Compound & Space group & System & Functional & Remark & Result \\
\hline
Sc3MnAl3Si2 & P-62m & (10-10) surface, 5.7 Å film & r²SCAN & not the ground state & average nearest-neighbor distance 2.615 angstrom; vertical distance between the film's topmost and bottommost nuclei 4.525 angstrom; shortest interatomic distance 2.546 angstrom \\
(100) tetragonal Au$_2$Si$_2$Th surface & I4/mmm, no. 139 & 4.3 Å film & r²SCAN & - & average nearest-neighbor distance 2.613 angstrom; vertical distance between the film's topmost and bottommost nuclei 2.518 angstrom; shortest interatomic distance 2.501 angstrom \\
(010) monoclinic CdPb$_5$S$_6$ surface & C2/m, no. 12 & 6.2 Å film & r²SCAN & - & average nearest-neighbor distance 2.802 angstrom; vertical distance between the film's topmost and bottommost nuclei 3.931 angstrom; shortest interatomic distance 2.704 angstrom \\
AuSn$_4$ & - & (010)-cut slab, about 12 Å thick, with Ge for the outermost Sn & PBEsol & - & average nearest-neighbor distance 2.745 angstrom; thickness excluding van der Waals radii 8.128 angstrom; shortest interatomic distance between a substituted site and the remainder of the film 2.611 angstrom \\
(11$\bar{2}$0) rhombohedral CaNiSrZn surface & R3m, no. 160 & 8.3 Å film & r²SCAN & - & average nearest-neighbor distance 2.647 angstrom; vertical distance between the film's topmost and bottommost nuclei 6.450 angstrom; shortest interatomic distance 2.307 angstrom \\
(010) orthorhombic MgRhY surface & Pnma, no. 62 & 8.1 Å film & r²SCAN & - & average nearest-neighbor distance 2.678 angstrom; vertical distance between the film's topmost and bottommost nuclei 6.401 angstrom; shortest interatomic distance 2.594 angstrom \\
(110) orthorhombic Rh$_2$Sn surface & Pnma, no. 62 & 10.0 Å film & r²SCAN & - & average nearest-neighbor distance 2.633 angstrom; vertical distance between the film's topmost and bottommost nuclei 9.042 angstrom; shortest interatomic distance 2.569 angstrom \\
ScTa4Fe5 & P4/mmm & (110) surface, 8.6 Å film & PBEsol & - & average nearest-neighbor distance 2.488 angstrom; vertical distance between the film's topmost and bottommost nuclei 6.941 angstrom; shortest interatomic distance 2.343 angstrom \\
orthorhombic Cu2GeSe3 & Imm2 & (010) surface, 11.7 Å film & r²SCAN & - & average nearest-neighbor distance 2.348 angstrom; vertical distance between the film's topmost and bottommost nuclei 9.974 angstrom; shortest interatomic distance 2.322 angstrom \\
(10$\bar{1}$0) trigonal Ag$_2$LaLiP$_2$ surface & P$\bar{3}$m1, no. 164 & 3.7 Å film & PBEsol & - & average nearest-neighbor distance 2.550 angstrom; vertical distance between the film's topmost and bottommost nuclei 2.695 angstrom; shortest interatomic distance 2.446 angstrom \\
(110) tetragonal Ca$_5$SrZn$_4$ surface & P4/mmm, no. 123 & 5.2 Å film & r²SCAN & - & average nearest-neighbor distance 3.082 angstrom; vertical distance between the film's topmost and bottommost nuclei 3.133 angstrom; shortest interatomic distance 2.968 angstrom \\
(10$\bar{1}$0) hexagonal AsMgRu surface & P$\bar{6}$2m, no. 189 & 5.8 Å film & r²SCAN & - & average nearest-neighbor distance 2.526 angstrom; vertical distance between the film's topmost and bottommost nuclei 4.492 angstrom; shortest interatomic distance 2.434 angstrom \\
MoNi$_2$ & - & (001)-cut slab, about 8 Å thick ({0001} on the underlying hexagonal axes), with Pt for the outermost Ni & PBEsol & - & average nearest-neighbor distance 2.531 angstrom; thickness excluding van der Waals radii 6.589 angstrom; shortest interatomic distance between a substituted site and the remainder of the film 2.549 angstrom \\
(10$\bar{1}$1) trigonal Ca$_3$N$_2$ surface & P$\bar{3}$m1, no. 164 & 14.8 Å film & HSE06 & - & average nearest-neighbor distance 2.380 angstrom; vertical distance between the film's topmost and bottommost nuclei 13.98 angstrom; shortest interatomic distance 2.283 angstrom \\
RuI3 & R-3 & sheet, 3 layers & r2SCAN+rVV10 & - & average nearest-neighbor distance 2.664 angstrom; thickness excluding van der Waals radii 15.44 angstrom; mean interlayer distance 6.196 angstrom \\
(010) monoclinic Mn$_2$S$_4$Ti surface & Cm, no. 8 & 4.8 Å film & PBEsol & - & average nearest-neighbor distance 2.191 angstrom; vertical distance between the film's topmost and bottommost nuclei 5.661 angstrom; shortest interatomic distance 2.145 angstrom \\